formula  symmetry  functional  result
La3Mg7Ga4  No. 12  r2SCAN  nearest neighbours (Mg–Ga) 2.75 Å; nearest neighbours (La–Ga) 3.29 Å
Ag2ZnAuCl6  No. 1  r2SCAN+rVV10  nearest neighbours (Zn–Cl) 2.24 Å; nearest neighbours (Au–Cl) 2.41 Å; nearest neighbours (Ag–Cl) 2.50 Å
GaHPo  No. 8  r2SCAN+rVV10  nearest neighbours (H–H) 0.75 Å; nearest neighbours (Ga–Ga) 2.43 Å; nearest neighbours (Ga–Po) 2.76 Å
NaLiSn2S4  No. 42  r2SCAN  nearest neighbours (Li–S) 2.43 Å; nearest neighbours (Sn–S) 2.55 Å; nearest neighbours (Na–S) 2.70 Å
SrLaPt2Ge4  No. 38  r2SCAN  nearest neighbours (Pt–Ge) 2.46 Å; nearest neighbours (La–Ge) 3.29 Å; nearest neighbours (Sr–Ge) 3.33 Å
HfFe2B2  No. 139  r2SCAN  nearest neighbours (B–B) 1.77 Å; nearest neighbours (Fe–B) 2.20 Å; nearest neighbours (Hf–B) 2.54 Å
YAgGa  P-6m2  r2SCAN  nearest neighbours (Ag–Ga) 2.65 Å; nearest neighbours (Y–Ga) 3.05 Å; nearest neighbours (Y–Ag) 3.13 Å
BaMg13  Fm-3c  r2SCAN  nearest neighbours (Mg–Mg) 3.04 Å; nearest neighbours (Ba–Mg) 4.17 Å